DFT results

ωB97X-D3(BJ) predicts that the vapor-phase conversion of MoF5 to Mo((CH3)3CNH)F4 by protonolysis with (CH3)3CNH2 (byproduct HF) has a ΔS of reaction at 1 bar and 298 K of -43.6 J/(mol K) and a zero-point energy correction to the reaction enthalpy of -5.6 kJ mol⁻¹.
harmonic transition-state theory on RPBE//rev-vdW-DF2 predicts that the reaction Pt(CH3)3(Cp)* → Pt(CH3)3* + (Cp)* on Si-terminated PtSi(011) (axes b < a < c) precovered with 2.5 H per nm² (1.58 nm² cell) (remark: the path may rise further; only an estimate, as no saddle converged; may be too fast, as any rise to the separated fragments isn't counted; the reactant is unbound in this method, so this means little) has a log₁₀ of the forward rate constant k_f (s⁻¹) at 200 °C of 9.2, a log₁₀ of the forward rate constant k_f (s⁻¹) at 300 °C of 9.8 and a log₁₀ of the forward rate constant k_f (s⁻¹) at 400 °C of 10.2.
DD-r2SCAN gives a nearest-neighbor N_C–v_C pair in carbon (Fd-3m, cubic) (μ_tot(q = +1) = 0 μB, μ_tot(q = 0) = 1 μB) (remark: may be a broken-symmetry spin state; such values missed their lab check) an E_rel (q = +1, from the q = 0 geometry) of 0.11 eV, an electron–phonon coupling strength (Huang–Rhys factor) in charge state +1, from the geometry of charge state 0 of 1.2, an effective phonon energy ħΩ in charge state +1, along the +1/0 configuration coordinate of 87 meV, an E_rel (q = 0, from the q = +1 geometry) of 0.12 eV, an electron–phonon coupling strength (Huang–Rhys factor) in charge state 0, from the geometry of charge state +1 of 1.3 and an effective phonon energy ħΩ in charge state 0, along the +1/0 configuration coordinate of 94 meV.
r2SCAN + Kubo-Greenwood on PBEsol geometries gives random substitution of aluminum by ruthenium in aluminium (Fm-3m, cubic) (5.8 defects per 100 lattice sites, static lattice, directionally averaged) a ρ_res of 34.6 μΩ-cm and a specific residual resistivity of the defects ρ_0/c of 6.0 μΩ cm per % of sites.
PBEsol on HSE06 geometries predicts that a Ru_Ga center in gallium(III) phosphide (charge -1, spin 1, about C3v symmetry, nucleus: Ga with 4 P at 2.37 to 2.38 Å, 3.84 Å from the atom with the most spin, mean of 3 alike) (remark: the ground state is unsure) has an integrated spin magnetization in the atom's Voronoi volume of 0.023 electrons.
rev-vdW-DF2 predicts that SiH2Cl2* dissociation into SiHCl2* and H* on Si-terminated NbSi2(10-12) with 16.9 preadsorbed Nb atoms per nm² (lateral cell area: 1.53 nm²) (remark: the layer has a lower arrangement that the search missed; the barrier may be far too high, as the path may not begin at the reactant's lowest pose; the surface itself rearranges; the layer rearranges into a lower form than its reference; the layer is metastable; the saddle is mainly another motion than the bond's breaking; a reactant or product has no intact minimum; further bonds break past the saddle) has a d(Si–H) at the transition state for the bond being cleaved of 1.49 Å, a magnitude of the imaginary vibrational wavenumber at the saddle point, slab kept rigid of 66 cm^-1, a net Bader charge of the adsorbate at the transition state of -0.21 e and a ZPE correction to E_a,fwd of 0.00 eV.
HSE06 (partly with r2SCAN force constants) + T-matrix and Boltzmann transport gives a B_P center in B3 aluminium phosphide (charge-neutral, N↑ − N↓ = 2) (remark: the same calculation in r2SCAN missed its lab check; leaves out scattering by the defect's spin or reorientation; rough, as its electronic state depends on the k-points; rough, as an atom is too loosely held to be harmonic) a lattice contribution to the thermal conductivity at 300 K with 1 × 10¹⁷ defects per cm³ of 105 W/mK, a k_L (300 K, defect conc. 1e18 cm⁻³) of 99.6 W/mK, a κ_lat(300 K) at a defect concentration of 1×10¹⁹ cm⁻³ of 78.3 W/mK, a 300 K lattice thermal conductivity at a defect density of 1E20 cm-3 of 38.3 W/mK and a phonon heat conductivity for 1 × 10²¹ defects per cubic centimeter at 300 K of 11.2 W/mK.
HSE06 ΔSCF on r2SCAN geometries gives Hf on La's site next to Hf on La's site in hexagonal La2O3 (P-3m1) (charge 0, on the O site with 4 La at 2.37 to 2.45 Å, atom: Hf with 5 O at 2.06 to 2.13 Å, part of the defect) (remark: such values missed their lab check, which had only other elements; the frozen core may make Hf's shifts 10 to 20% too large) a Hf 4f BE shift referenced to the hafnium-on-lanthanum defect with charge +1 of -1.25 eV.
HISS + transition-state theory with a kT/h prefactor gives an N dangling bond (backed by three Si) near the interface of Si3N4 on Si(111) (5.2 Å into the amorphous Si3N4 from interface 1, total charge 0, reaction: N-H → bare N + H on a nearby anion) (remark: one path at one site in one model; not checked against measurements) an order of magnitude, log10(k/s⁻¹), of the forward rate with zero-point vibrational energy correction at 125 °C of 3.5, an order of magnitude, log10(k/s⁻¹), of the forward rate with zero-point vibrational energy correction at 400 °C of 7.6, a common logarithm of the zero-point-corrected back-reaction rate in s⁻¹ at 125 °C of 6.7 and a common logarithm of the zero-point-corrected back-reaction rate in s⁻¹ at 400 °C of 9.4.
LAK on r2SCAN geometries predicts that an O atom (bonded to 4 Zn; 2.99 Å from the defect) at interstitial H (charge +1; as a hydroxyl; nearest metals Zn at 2.5 Å, Zn at 2.5 Å, Zn at 2.6 Å, Zn at 2.8 Å and Zn at 2.9 Å) in amorphous oxide of Ga and Zn in the atomic ratio 1:5 (remark: such values missed their lab check; a learned potential made the glass; includes a lasting rearrangement of the glass) has an oxygen-17 quadrupolar coupling C_Q of 2.00 MHz.
TASK predicts that interstitial H near the Ge(001)/HfO2 interface (1.4 Å into the amorphous HfO2 from interface 2, the lower (001) face of Ge against HfO2, bonded to 1 O at charge +1, bonded to 2 Hf at charge -1) (remark: one site in one model; one charge is only metastable; includes a wider rearrangement of the stack; its depth differs with its charge; the same calculation in HSE06 missed its lab check) has an E(+1/-1) − E_V, with E_V of Ge of 1.89 eV.
HSE06 predicts that a Tc_Ti center in rutile titania (P42/mnm, tetragonal) (charge -1, spin 1, about D2h symmetry, nucleus: Ti with 6 O at 1.93 to 1.99 Å, 3.58 Å from the atom with the most spin, mean of 4 alike) (remark: hardly checked against measurements for such a metal; much of the isotropic part may be the PAW potential's error; the orbital term is left out, and may be large) has a smallest-magnitude principal value of the ⁴⁷Ti hyperfine tensor of -0.01 MHz, a principal titanium-47 hyperfine parameter of intermediate magnitude of -0.34 MHz, a ⁴⁷Ti hyperfine matrix eigenvalue with the largest absolute value of -0.96 MHz and a core-polarization contribution to the ⁴⁷Ti isotropic hyperfine coupling of 0.58 MHz.
transition-state theory on RPBE//r2SCAN+rVV10 predicts that the reaction SiH3* + H* → SiH2* + H2(g) (elimination from an adsorbed fragment; the group's H leaves with the other site's H) at an atom of a step's edge and a top atom bonded to it (C-SiH3 and Si-H) on bilayer-stepped 4H-SiC(0001), otherwise H-saturated (lateral cell area of 2.62 nm²) (remark: not checked against measurements) has a log10(k/s⁻¹) from the start of the reaction path at 1100 °C of 3.0, a log10(k/s⁻¹) from the start of the reaction path at 1350 °C of 4.7 and a log10(k/s⁻¹) from the start of the reaction path at 1600 °C of 5.9.
r2SCAN predicts that nitrogen diffusing interstitially in gold (Fm-3m, cubic) (N in 6-fold Au coordination at the rate-determining saddle point for three-dimensional diffusion) has a nearest N–Au separation of 2.08 Å, a distance from N to the nearest ideal Au lattice site of 1.74 Å and a N hop length of 1.77 Å.
HSE06 predicts that interstitial H near the interface of amorphous SiO2 on β-Ga2O3(010) (0.0 Å into the β-Ga2O3 from interface 2, bonded to 1 O at charge +1, bonded to 1 Ga at charge -1, Fermi level at the VBM of β-Ga2O3, against H2 molecules) (remark: one site in one model; the H stays a proton, with its electrons on the stack's own atoms; not checked against measurements) has an E_f (q = 0) of -0.59 eV.
RPBE//rev-vdW-DF2 predicts that the reaction [CH3][N]1[SiH]2[N]([CH3])[C]12[CH3]* → [CH3][N]1[Si]2[N]([CH3])[C]12[CH3]* + H* on Ni/Si-terminated NiSi(010) (axes b < a < c) (remark: not checked against measurements; a pose with a barely broken bond is lower) has a reaction energy for separately adsorbed reactants and products of -0.72 eV.